CaZr2Pt3 (P4/mmm) was studied in N12, where its density of states within about 0.2 eV of the Fermi energy equals 0.769 states/eV per atom.

hexagonal TiBaSe3 was studied in DFT (LDA) (remark: doubtful), where its density of states within about 0.2 eV of the Fermi energy equals 0.361 states/eV per atom.

CoFeCrYC (Pmmm) (biaxially strained by -3% in the (001) plane) was studied in DFT-r2SCAN, where its density of states within about 0.2 eV of the Fermi energy equals 0.669 states/eV per atom, its spin polarisation of the electronic states near the Fermi level equals -66.38 % and its largest atomic spin magnetic moment equals 2.215 μB.

Within WC+SOC, a sheet of Re2S2SeTe (on the lattice of W2S2SeTe) is found to have a density of states within about 0.2 eV of the Fermi energy of 0.430 states/eV per atom.

Within DFT-PBEsol, SnHgCu2S3Te (Cm) (under +1.8% shear between [001] and [010]) (remark: doubtful: the average over energy may be far from the value at the Fermi level itself, and can even change the other way) is found to have a density of states within about 0.2 eV of the Fermi energy of 0.069 states/eV per atom.

Within DFT-HSE06, Mo5Al (Cmmm) (biaxially strained by +1.5% in the (010) plane) is found to have a density of states within about 0.2 eV of the Fermi energy of 0.667 states/eV per atom, an E_strained − E_unstrained of 8.473 meV/atom and an average in-plane stress (tensile positive) of 5.653 GPa.

Within WC, VLiCs2I6 (P-3m1) is found to have a density of states within about 0.2 eV of the Fermi energy of 0.642 states/eV per atom, a spin polarisation of the electronic states near the Fermi level of 99.99 % and a largest atomic spin magnetic moment of 2.183 μB.

NiCo2Nb3Si3 (P3m1) was studied in DFT-PBEsol, where its density of states within about 0.2 eV of the Fermi energy equals 0.483 states/eV per atom.